Computed values

Task: estimate the PET-MAD-S 1.6 (machine-learned potential) result for pyrite-type platinum pernitride (under biaxial strain of +1.6% in the (001) plane, other dimensions fixed).
Answer: total energy per atom referenced to zero strain 10.82 meV per atom and avg. in-plane stress (+ = tension) 11.15 GPa

Q: What does PET-OMat-S (machine-learned potential) give for CoNi2 (C2/m) (-3% uniaxial strain along [010], other dimensions held)?
A: The total energy per atom referenced to zero strain is 8.348 meV per atom and the longitudinal stress in uniaxial tension (+) or compression (−) is -8.508 GPa.

Task: estimate the CHGNet 0.3.0 (machine-learned potential) result for TaAlSi (P21/m) (+0.75% biaxial strain in the (010) plane).
Answer: total energy per atom referenced to zero strain 0.526 meV per atom and avg. in-plane stress (+ = tension) 0.752 GPa

Task: estimate the MACE-MPA-0 (machine-learned potential) result for cubic GaLi₂Rh (F4̄3m) (+2.4% (001) biaxial strain).
Answer: total energy per atom referenced to zero strain 4.533 meV per atom and avg. in-plane stress (+ = tension) 2.268 GPa

Q: What does DFT-r2SCAN give for orthorhombic MoNb₂O₈ (Cmm2) (uniaxially strained by -3.6% along [010])?
A: The total energy per atom referenced to zero strain is 17.28 meV per atom and the longitudinal stress in uniaxial tension (+) or compression (−) is -10.51 GPa.

Task: estimate the DFT-r2SCAN result for rhombohedral Ag₃As₂Na₃ (R3̄m) (uniaxially strained by +1.2% along [11̄00]).
Answer: total energy per atom referenced to zero strain 0.249 meV per atom and longitudinal stress in uniaxial tension (+) or compression (−) 0.345 GPa

Q: What does rVV10 give for Pb3CdSSe3 (Imm2) (+2% uniaxial strain along [100], other dimensions held)?
A: The total energy per atom referenced to zero strain is 2.880 meV per atom and the longitudinal stress in uniaxial tension (+) or compression (−) is 1.606 GPa.

Q: What does MACE-MPA-0 (machine-learned potential) give for stannite CuInMn₂Se₄ (uniaxially strained by +1% along [110])?
A: The total energy per atom referenced to zero strain is 0.312 meV per atom and the longitudinal stress in uniaxial tension (+) or compression (−) is 0.389 GPa.

Task: estimate the SevenNet-0 (machine-learned potential) result for tetragonal CoIrTi₄ (P4/mmm) ([100], [001] shear strain component = +1.2%).
Answer: total energy per atom referenced to zero strain 0.316 meV per atom and shearing stress 0.565 GPa

Q: What does PET-OMat-S (machine-learned potential) give for triclinic BaP₁₀Si₇ (P1) (under biaxial strain of +1.6% in the (001) plane, other dimensions fixed)?
A: The total energy per atom referenced to zero strain is 4.381 meV per atom and the avg. in-plane stress (+ = tension) is 2.029 GPa.

Task: estimate the PET-MAD-S 1.6 (machine-learned potential) result for SrPb4Se4S (Immm) (-1% biaxial strain in the (100) plane).
Answer: total energy per atom referenced to zero strain 1.579 meV per atom and avg. in-plane stress (+ = tension) -0.901 GPa

Task: estimate the PET-OMAD-S (machine-learned potential) result for La2InO2 (I4/mmm) (+1.6% biaxial strain in the (001) plane).
Answer: total energy per atom referenced to zero strain 4.897 meV per atom and avg. in-plane stress (+ = tension) 1.844 GPa

Task: estimate the vdW-DF2 result for AlB2-type chromium diboride (P6/mmm) (+1% (0001) biaxial strain) (remark: doubtful).
Answer: total energy per atom referenced to zero strain 2.851 meV per atom and avg. in-plane stress (+ = tension) 5.656 GPa

Q: What does PET-OMat-S (machine-learned potential) give for BaCaAg2As2 (P-3m1) (-0.75% uniaxial strain along [11-20])?
A: The total energy per atom referenced to zero strain is 0.379 meV per atom and the longitudinal stress in uniaxial tension (+) or compression (−) is -0.640 GPa.

Task: estimate the DFT-r2SCAN result for rhombohedral C₃Cr₂Hf₂ (R3m) (-1% (101̄0) biaxial strain).
Answer: total energy per atom referenced to zero strain 3.020 meV per atom and avg. in-plane stress (+ = tension) -4.187 GPa

Q: What does EAM (force field) give for Ni4Cu3 (I4/mmm) (+1.5% biaxial strain in the (001) plane, other dimensions held)?
A: The total energy per atom referenced to zero strain is 5.440 meV per atom and the avg. in-plane stress (+ = tension) is 4.894 GPa.

Q: What does r2SCAN+D3(BJ) give for monoclinic C₄H₈N₂O₄ (C2/m) ([100], [010] shear strain component = +3.6%)?
A: The total energy per atom referenced to zero strain is 0.414 meV per atom and the shearing stress is 0.391 GPa.

Task: estimate the PET-MAD-S 1.6 (machine-learned potential) result for trigonal C₂SiTa (P3m1) (-0.8% (0001) biaxial strain).
Answer: total energy per atom referenced to zero strain 1.479 meV per atom and avg. in-plane stress (+ = tension) -2.420 GPa

Q: What does HISS give for Ni3In (Pm-3m) (+1.8% shear strain between [110] and [001]) (remark: doubtful)?
A: The total energy per atom referenced to zero strain is -202.5 meV per atom and the shearing stress is 1.382 GPa.

Task: estimate the DFT-r2SCAN result for a freestanding sheet of zirconium triselenide (+1.2% in-plane biaxial strain).
Answer: total energy per atom referenced to zero strain 2.451 meV per atom and average in-plane stress (tensile positive) 1.308 N/m

Q: What does DFT (LDA) give for tetragonal Fe₆InSb (P4/mmm) (+3.6% (001) biaxial strain)?
A: The total energy per atom referenced to zero strain is 10.82 meV per atom and the avg. in-plane stress (+ = tension) is 2.816 GPa.

Q: What does SevenNet-0 (machine-learned potential) give for tetragonal Cd₂S₂SeSn (I4mm) (+0.75% (110) biaxial strain) (remark: doubtful: it relaxed to a cell whose proportions differ from the given one's by over 8%)?
A: The total energy per atom referenced to zero strain is 0.577 meV per atom and the avg. in-plane stress (+ = tension) is 0.502 GPa.

Task: estimate the SevenNet-l3i5 (machine-learned potential) result for orthorhombic Al₄CuMn₃ (Pmmm) (+1.2% (001) biaxial strain).
Answer: total energy per atom referenced to zero strain 2.797 meV per atom and avg. in-plane stress (+ = tension) 2.851 GPa

Task: estimate the PET-OMat-S (machine-learned potential) result for tetragonal GaMn₂Ta (P4/mmm) (+1.2% (001) biaxial strain).
Answer: total energy per atom referenced to zero strain 3.116 meV per atom and avg. in-plane stress (+ = tension) 2.953 GPa